According to LDA, Ge4NbNi2Zr (P4mm, no. 99) has a density of states within about 0.4 eV of the Fermi energy of 0.631 states/eV per atom and a largest atomic spin magnetic moment of 0.002 Bohr magnetons.
According to r2SCAN, the neutral nitrogen vacancy (site 1 of 5) in CHf8N7 (P2/m, no. 10) (supercell size: 32 atoms) has a density of states within about 0.4 eV of the Fermi energy of 0.237 states/eV per atom.